Computed values

We ran PBEsol on monoclinic Tl3Sb2AsTe6 (#12) (remark: doubtful: it relaxed to a cell whose proportions differ from the given one's by over 8%) and found that its transverse sound velocity vt of the polycrystalline aggregate is 1.712 km/s and its Debye temperature from elastic constants is 179.3 K.
When monoclinic Al10As5P3Sb2 (#6) is calculated with PET-OMat-S (machine-learned potential), the transverse sound velocity vt of the polycrystalline aggregate is 2.895 km/s and the Debye temperature from elastic constants is 360.0 K.
When orthorhombic Zn2Cd2La4Sb3PO4 (#42) is calculated with MACE-MPA-0 (machine-learned potential), the transverse sound velocity vt of the polycrystalline aggregate is 2.081 km/s and the Debye temperature from elastic constants is 249.1 K.
We ran PBEsol on orthorhombic Sn2OFBr (#67) and found that its transverse sound velocity vt of the polycrystalline aggregate is 1.716 km/s and its Debye temperature from elastic constants is 211.8 K.
When NaLiAl2Se4 (I-4) is calculated with PET-OMAD-S+D3(BJ) (machine-learned potential) (remark: doubtful: it relaxed to a cell whose proportions differ from the given one's by over 8%), the transverse sound velocity vt of the polycrystalline aggregate is 1.428 km/s and the Debye temperature from elastic constants is 168.5 K.
We ran MACE-MPA-0 (machine-learned potential) on Ti2Co3Ir2Pt (C2/m) and found that its transverse sound velocity vt of the polycrystalline aggregate is 3.052 km/s and its Debye temperature from elastic constants is 425.2 K.
When orthorhombic PbSn2NbTi2Zr3 (#38) is calculated with PET-OMat-S (machine-learned potential), the transverse sound velocity vt of the polycrystalline aggregate is 2.321 km/s and the Debye temperature from elastic constants is 278.8 K.
When triclinic Bi2La8SbAs3Te2 (#2) is calculated with PET-OMat-S (machine-learned potential), the transverse sound velocity vt of the polycrystalline aggregate is 2.100 km/s and the Debye temperature from elastic constants is 216.5 K.
We ran MACE-MPA-0 (machine-learned potential) on monoclinic InAgTeSe (#4) and found that its transverse sound velocity vt of the polycrystalline aggregate is 1.389 km/s and its Debye temperature from elastic constants is 146.5 K.
We ran MACE-MPA-0 (machine-learned potential) on orthorhombic Ag4Pt2Cu3 (#42) and found that its transverse sound velocity vt of the polycrystalline aggregate is 1.747 km/s and its Debye temperature from elastic constants is 234.4 K.
When monoclinic V2Nb2N5 (#8) is calculated with PET-MAD-S 1.6 (machine-learned potential), the transverse sound velocity vt of the polycrystalline aggregate is 4.594 km/s and the Debye temperature from elastic constants is 697.4 K.
When orthorhombic ZnCaSrAs2 (#36) is calculated with PBEsol, the transverse sound velocity vt of the polycrystalline aggregate is 2.589 km/s and the Debye temperature from elastic constants is 295.0 K.
We ran Stillinger-Weber (force field) on monoclinic Cd4SeS2Te (#8) and found that its transverse sound velocity vt of the polycrystalline aggregate is 2.400 km/s and its Debye temperature from elastic constants is 262.6 K.
We ran MACE-MPA-0 (machine-learned potential) on BaSrCaPbSe4 (P2/m) and found that its transverse sound velocity vt of the polycrystalline aggregate is 2.214 km/s and its Debye temperature from elastic constants is 231.6 K.
When tetragonal MoVTa4 (#139) is calculated with r2SCAN, the transverse sound velocity vt of the polycrystalline aggregate is 2.072 km/s and the Debye temperature from elastic constants is 271.2 K.
When hexagonal AlMn3Nb2 (#194) is calculated with PBEsol, the transverse sound velocity vt of the polycrystalline aggregate is 2.811 km/s and the Debye temperature from elastic constants is 397.8 K.